Compound, Space group, Theory, Result
CrRhTi2, P4/mmm, r²SCAN, first-neighbor distance r(Ti–Cr) 2.63 angstrom; first-neighbor distance r(Ti–Rh) 2.68 angstrom
Cl6Cu2Re, R-3, r2SCAN+rVV10, first-neighbor distance r(Cu–Cl) 2.22 angstrom; first-neighbor distance r(Re–Cl) 2.37 angstrom
Ca6InN5, P63/mcm, r²SCAN, first-neighbor distance r(In–N) 2.05 angstrom; first-neighbor distance r(Ca–N) 2.33 angstrom
Cl2CrF4, C2/m, r2SCAN+rVV10, first-neighbor distance r(Cr–F) 1.79 angstrom; shortest Cl–Cl bond length 1.96 angstrom
Ti3Ga2Al, Cmmm, r²SCAN, first-neighbor distance r(Ga–Al) 2.78 angstrom; shortest Ti–Ti bond length 2.78 angstrom; first-neighbor distance r(Ti–Ga) 2.79 angstrom
AuIrSn2, P-3m1, r²SCAN, first-neighbor distance r(Ir–Sn) 2.70 angstrom; first-neighbor distance r(Ir–Au) 2.75 angstrom
As3Mn, Pnma, r²SCAN, shortest As–As bond length 2.44 angstrom; first-neighbor distance r(Mn–As) 2.54 angstrom
Zr4C2Sb, Cmcm, r²SCAN, first-neighbor distance r(Zr–C) 2.30 angstrom; first-neighbor distance r(Zr–Sb) 2.83 angstrom
In5Y3, Cmcm, r²SCAN, shortest In–In bond length 3.00 angstrom; first-neighbor distance r(Y–In) 3.09 angstrom
HfZrCuZn, F-43m, r²SCAN, first-neighbor distance r(Hf–Cu) 2.84 angstrom; first-neighbor distance r(Hf–Zn) 2.84 angstrom; first-neighbor distance r(Zr–Cu) 2.84 angstrom
AlClO, Pca2_1, r2SCAN+rVV10, first-neighbor distance r(Al–O) 1.78 angstrom; first-neighbor distance r(Al–Cl) 2.07 angstrom
YAgSi, P21/m, r²SCAN, first-neighbor distance r(Ag–Si) 2.64 angstrom; first-neighbor distance r(Y–Si) 2.92 angstrom
O6Sr2VW, Fm-3m, r2SCAN+U, first-neighbor distance r(W–O) 1.93 angstrom; first-neighbor distance r(V–O) 2.04 angstrom; first-neighbor distance r(Sr–O) 2.80 angstrom
Pd6Cu3In, P21/m, r²SCAN, first-neighbor distance r(Pd–Cu) 2.53 angstrom; shortest Pd–Pd bond length 2.63 angstrom; first-neighbor distance r(Pd–In) 2.67 angstrom
NbNi2Sn, P6_3/mmc, r²SCAN, shortest Ni–Ni bond length 2.44 angstrom; first-neighbor distance r(Ni–Sn) 2.53 angstrom; first-neighbor distance r(Ni–Nb) 2.69 angstrom
Ag7Ba2Zn, P-4m2, r²SCAN, shortest Ag–Ag bond length 2.71 angstrom; first-neighbor distance r(Ag–Zn) 2.71 angstrom; first-neighbor distance r(Ba–Ag) 3.61 angstrom